rutile germanium(IV) oxide, technetium atom occupying a germanium lattice site (Tc$_{\mathrm{Ge}}$), charge 0, spin 3/2, about D2h symmetry, nucleus: Ge with 6 O at 1.86 to 1.91 Å, 3.46 Å from the atom with the most spin, mean of 4 alike
functional: hybrid DFT (HSE06)
remark: the isotropic part lacks core polarization
smallest-magnitude principal value of the ⁷³Ge hyperfine tensor: -1.52 MHz
⁷³Ge A-tensor principal component (second largest in magnitude): -1.52 MHz
⁷³Ge A-tensor eigenvalue of largest magnitude: -1.92 MHz